{"compound": "Ca2HgBr6", "space_group": "C2/m", "system": "sheet, 1 layer", "method": "r2SCAN+D3(BJ)", "energy of formation [eV per atom]": -1.84}
{"compound": "Ga₂Te₄S", "space_group": "C2/m", "method": "rev-vdW-DF2", "energy of formation [eV per atom]": -0.16}
{"compound": "TiRh₂", "space_group": "Pnma", "method": "r2SCAN+SOC", "remark": "doubtful: it includes the strain energy of another functional's geometry", "energy of formation [eV per atom]": -0.79}
{"compound": "Cs2PbCl6", "space_group": "P-3m1", "method": "SevenNet-l3i5 (machine-learned potential)", "remark": "doubtful: it relaxed to a cell whose proportions differ from the given one's by over 8%", "energy of formation [eV per atom]": -1.37}
{"compound": "Sr₂ZnAsBi", "space_group": "Cmc2₁", "method": "PBEsol", "energy of formation [eV per atom]": -0.83}
{"compound": "Mg₄Ag₃", "space_group": "I4/mmm", "method": "HSE06", "remark": "doubtful: it includes the strain energy of another functional's geometry", "energy of formation [eV per atom]": -0.20}
{"compound": "AgGaSTe", "space_group": "I2₁2₁2₁", "method": "PBEsol", "energy of formation [eV per atom]": -0.34}
{"compound": "V₄Ni₂P₃", "space_group": "Amm2", "method": "r2SCAN", "energy of formation [eV per atom]": -0.83}